## rhombohedral ordered Cd0.8Hg0.2S (#166), same cell size and shape as Pb4HgS5
vdW-DF results
density of states within about 0.2 eV of the Fermi energy: 0.383 states/eV per atom

## D1a WNi4
rev-vdW-DF2 results
density of states within about 0.2 eV of the Fermi energy: 0.927 states/eV per atom

## tetragonal YScSb (#139)
optB86b-vdW+U results
density of states within about 0.2 eV of the Fermi energy: 1.386 states/eV per atom

## monoclinic Pt2MoTeSe5 (#8)
HSE06 results
density of states within about 0.2 eV of the Fermi energy: 0.122 states/eV per atom